When the Sr-Li-Sn compound SrLiSn (#187) is calculated with HSE, the DOS within ~0.2 eV of EF is 0.196 states/eV per atom.

When YSc2SiC (#123) is calculated with r2SCAN-L, the DOS within ~0.2 eV of EF is 0.473 states/eV per atom.

When the Co-Ni-Ru compound CoNiRu6 (#65) (on the lattice of CoNiCu6) is calculated with HSE, the DOS within ~0.2 eV of EF is 0.620 states/eV per atom, the spin polarisation in the vicinity of the Fermi level is -17.30 % and the maximum site-projected spin moment is 2.118 μB.

We ran HSE on the europium gold zinc germanide EuAuZn2Ge (#107) (remark: doubtful) and found that its DOS within ~0.2 eV of EF is 0.275 states/eV per atom.

We ran r²SCAN on the Ni-Pt-Cu compound NiPt2Cu4 (#160) and found that its DOS within ~0.2 eV of EF is 0.525 states/eV per atom, its spin polarisation in the vicinity of the Fermi level is -31.71 % and its maximum site-projected spin moment is 0.921 μB.

We ran r²SCAN on the Fe-Cd compound Fe8Cd (#139) and found that its DOS within ~0.2 eV of EF is 0.721 states/eV per atom, its spin polarisation in the vicinity of the Fermi level is -59.67 % and its maximum site-projected spin moment is 2.804 μB.

We ran GGA-PBEsol on FeSi2 (P4/mmm) and found that its DOS within ~0.2 eV of EF is 0.392 states/eV per atom and its Fermi velocity averaged over the Fermi surface is 2.349 10⁵ m/s.

When the Mg-Ni-Ga compound MgNi4Ga3 (#166) (at 8 GPa) is calculated with optPBE-vdW, the DOS within ~0.2 eV of EF is 0.429 states/eV per atom.

When AsSb (C2/m) is calculated with LDA (VWN), the DOS within ~0.2 eV of EF is 0.085 states/eV per atom.

When the Mn-Co-Pb compound MnCo2Pb (#225) is calculated with MS-B86bl, the DOS within ~0.2 eV of EF is 0.564 states/eV per atom, the Fermi velocity averaged over the Fermi surface is 4.195 10⁵ m/s, the spin polarisation in the vicinity of the Fermi level is 4.78 % and the maximum site-projected spin moment is 3.498 μB.

We ran r²SCAN on the Mg-Rh-Al compound MgRh4Al3 (#65) (+0.5% biaxial strain in the (001) plane) and found that its DOS within ~0.2 eV of EF is 0.173 states/eV per atom, its energy difference ΔE with respect to the unstrained lattice is 0.705 meV/atom and its average in-plane normal stress (+ tensile, − compressive) is 1.857 GPa.

When the scandium zirconium phosphide ScZrP2 (#166) is calculated with LAK, the DOS within ~0.2 eV of EF is 0.366 states/eV per atom and the Fermi velocity averaged over the Fermi surface is 6.526 10⁵ m/s.